DFT results

rev-vdW-DF2 run on BN (Fmm2), -3% uniaxial strain along [010], other dimensions held finished: mean distance to the nearest neighbour = 1.450 Å, shortest distance from N to its first shell of neighbours = 1.450 Å, longest distance from N to its first shell of neighbours = 1.450 Å
DFT (PBE) run on ScInGa2O6 (R3), +2.4% biaxial strain in the (0001) plane, other dimensions held finished: mean distance to the nearest neighbour = 2.066 Å, shortest distance from In to its first shell of neighbours = 2.151 Å, longest distance from In to its first shell of neighbours = 2.340 Å
DFT (PBE) run on LaTiY2O6 (P3m1), on the lattice of LaLuY2O6 finished: mean distance to the nearest neighbour = 2.268 Å, mean distance from the Ti site to its 4 nearest neighbours = 2.147 Å
DFT (PBE) run on PbSiCSn (Pmm2), on the lattice of GeSiCSn finished: mean distance to the nearest neighbour = 2.113 Å, mean distance from the Pb site to its 2 nearest neighbours = 2.530 Å
DFT (LDA) run on CaHfCo5Ni5 (Cmm2), -3.6% uniaxial strain along [010], other dimensions held finished: mean distance to the nearest neighbour = 2.340 Å, shortest distance from Hf to its first shell of neighbours = 2.514 Å, longest distance from Hf to its first shell of neighbours = 3.001 Å
DFT (PBE) run on SnSe2, atomically thin sheet, +1.2% biaxial strain in its plane finished: mean distance to the nearest neighbour = 2.759 Å, height between the outermost atoms = 3.163 Å, shortest distance from Se to its first shell of neighbours = 2.759 Å, longest distance from Se to its first shell of neighbours = 2.759 Å
DFT (PBEsol) run on Rh6B2Sn5 (P-62m), +1.6% uniaxial strain along [11-20], other dimensions held finished: mean distance to the nearest neighbour = 2.387 Å, shortest distance from Sn to its first shell of neighbours = 2.665 Å, longest distance from Sn to its first shell of neighbours = 2.889 Å
DFT (PBEsol) run on Pb2PNbO6 (Pmm2), on the lattice of Pb2AsNbO6 finished: mean distance to the nearest neighbour = 1.946 Å, mean distance from the P site to its first shell of neighbours = 1.543 Å
DFT (PBEsol) run on Na8IrPtO8 (P4/m), +3.6% uniaxial strain along [110], other dimensions held finished: mean distance to the nearest neighbour = 2.098 Å, shortest distance from Pt to its first shell of neighbours = 1.966 Å, longest distance from Pt to its first shell of neighbours = 1.970 Å
DFT (r2SCAN) run on SbFeO2F2 (C2/c), +2% biaxial strain in the (100) plane, other dimensions held finished: mean distance to the nearest neighbour = 1.973 Å, shortest distance from F to its first shell of neighbours = 1.992 Å, longest distance from F to its first shell of neighbours = 2.005 Å
DFT (LDA) run on BaSrTiSnO6 (Pmmm), +2.4% biaxial strain in the (100) plane, other dimensions held finished: mean distance to the nearest neighbour = 2.162 Å, shortest distance from Sr to its first shell of neighbours = 2.830 Å, longest distance from Sr to its first shell of neighbours = 2.890 Å
DFT (PBEsol) run on NaCl, on the lattice of AgCl finished: mean distance to the nearest neighbour = 2.722 Å, mean distance from the Na site to its 6 nearest neighbours = 2.722 Å
r2SCAN+D3(BJ) run on NbMo3S8 (Pmm2), +4.5% uniaxial strain along [001], other dimensions held finished: mean distance to the nearest neighbour = 2.421 Å, shortest distance from Nb to its first shell of neighbours = 2.441 Å, longest distance from Nb to its first shell of neighbours = 2.491 Å
DFT (PBEsol) run on CoNi3Ge2Si2 (Pm), +6.75% shear strain between [001] and [010] finished: mean distance to the nearest neighbour = 2.278 Å, shortest distance from Co to its first shell of neighbours = 2.244 Å, longest distance from Co to its first shell of neighbours = 2.853 Å
rev-vdW-DF2 run on BaSnO2 (P4/nmm), on the lattice of PbSnO2 finished: mean distance to the nearest neighbour = 2.282 Å, mean distance from the Ba site to its 4 nearest neighbours = 2.387 Å
DFT (PBEsol) run on ordered CoGe0.25Si0.75 (P2_1), +2.25% shear strain between [100] and [010] finished: mean distance to the nearest neighbour = 2.302 Å, shortest distance from Ge to its first shell of neighbours = 2.326 Å, longest distance from Ge to its first shell of neighbours = 2.810 Å